DFT results

crystal & space group & system & functional & tensile modulus at low strain [GPa] \\
\hline
CdSe & P6₃mc, #186 & wurtzite structure, in tension along [10-10], other stresses relaxed & r2SCAN & 42 \\
TiSi₂ & P6₂22, #180 & C40 structure, in tension along [2-1-10], other stresses relaxed & r2SCAN & 325 \\